DFT results

rhombohedral BTO, Ir on the Ba site
functional: DFT-HSE06
nearest-neighbour Ir–O distance, charge state +5: 1.66 Å
Δr(Ir) from the lattice site, q = +5: 1.00 Å
nearest-neighbour Ir–O distance, charge state +4: 1.71 Å
Δr(Ir) from the lattice site, q = +4: 0.96 Å
nearest-neighbour Ir–O distance, charge state +3: 1.92 Å
Δr(Ir) from the lattice site, q = +3: 1.14 Å